First-principles data

Within LAK with a full core hole on r2SCAN geometries, an O atom (neighbours Ga at 1.91 Å (which has 4 O), In at 2.21 Å (4 O), In at 2.33 Å (6 O), In at 2.42 Å (6 O); 1.95 Å from the defect) at an O vacancy (charge +2; the missing O was bonded to 3 In and 1 Zn; nearest metals In at 2.2 Å, Zn at 2.3 Å, In at 2.4 Å, In at 2.6 Å and Ga at 3.1 Å) in amorphous InGaZnO4 (remark: such values missed their lab check; a learned potential made the glass) is found to have an O K-edge absorption onset shift relative to the same atom without the defect of -0.03 eV and an O K-edge XAS centroid shift vs. the same atom in the defect-free structure of -0.38 eV.